When ScTaO4 (space group C2/c, #15) is calculated with DFT (r2SCAN), the density is 7.29 g/cm³, the energy above competing phases is 54 meV/atom and the cohesive energy is 7.29 eV/atom.
We ran DFT (r2SCAN) on K3AuTe (space group Pnma, #62) and found that its density is 3.20 g/cm³, its energy above competing phases is 130 meV/atom and its cohesive energy is 2.39 eV/atom.
When SrB4O7 (space group Pmn21, #31) is calculated with DFT (r2SCAN), the density is 4.01 g/cm³, the energy above competing phases is -24 meV/atom and the cohesive energy is 6.69 eV/atom. In experiments on SrB4O7 (Pmn21), the density is 4.01 g/cm³ (orthorhombic, single crystal).
We ran DFT (PBEsol) on V5Se4 (space group I4/m, #87) and found that its density is 6.87 g/cm³, its energy above competing phases is -24 meV/atom and its states at Fermi level is 0.70 per eV per atom.
When BaMg2Pt (space group Cmcm, #63) is calculated with DFT (r2SCAN), the density is 5.89 g/cm³, the energy above competing phases is -13 meV/atom, the cohesive energy is 3.40 eV/atom and the states at Fermi level is 0.55 per eV per atom.
When PbZrO4 (space group P2/c) is calculated with r2SCAN+rVV10, the density is 7.72 g/cm³, the energy above competing phases is 39 meV/atom and the cohesive energy is 5.79 eV/atom.
We ran r2SCAN+rVV10 on Sr3BiBr3 (space group I4132, #214) and found that its density is 4.43 g/cm³, its energy above competing phases is 50 meV/atom and its cohesive energy is 3.77 eV/atom.
When Er2SiBr2 (space group P-3m1, #164) is calculated with r2SCAN+rVV10, the density is 6.27 g/cm³ and the energy above competing phases is -23 meV/atom.
When Hf2PSe2 (space group R-3m, #166) is calculated with optB86b-vdW, the density is 8.35 g/cm³, the energy above competing phases is 3 meV/atom and the states at Fermi level is 0.27 per eV per atom.
When Ti47AgIn16 (space group Cm, #8) is calculated with DFT (r2SCAN), the density is 5.95 g/cm³, the energy above competing phases is 12 meV/atom, the cohesive energy is 4.27 eV/atom and the states at Fermi level is 0.70 per eV per atom.
We ran DFT (r2SCAN) on TaFeSi (space group Pnma, #62) and found that its density is 10.77 g/cm³, its energy above competing phases is -64 meV/atom, its cohesive energy is 6.27 eV/atom and its states at Fermi level is 0.57 per eV per atom.
When YPd5Al2 (space group I4/mmm) is calculated with DFT (r2SCAN), the density is 8.92 g/cm³, the energy above competing phases is -36 meV/atom, the cohesive energy is 4.93 eV/atom and the states at Fermi level is 0.24 per eV per atom.
We ran r2SCAN+rVV10 on ZnAlON (space group Pca21, #29) and found that its density is 4.64 g/cm³, its energy above competing phases is 9 meV/atom and its cohesive energy is 4.99 eV/atom.
We ran r2SCAN+U on CoMnAs2O6 (space group C2/c, #15) and found that its density is 4.80 g/cm³ and its energy above competing phases is 135 meV/atom.
When Y24Cu7CrO48 (space group P-1, #2) is calculated with r2SCAN+U, the density is 5.46 g/cm³ and the energy above competing phases is 61 meV/atom.
We ran DFT (r2SCAN) on Th2Zn17-type Sm2Fe15Al2 (space group R-3m) and found that its density is 7.34 g/cm³, its energy above competing phases is 84 meV/atom and its states at Fermi level is 0.69 per eV per atom.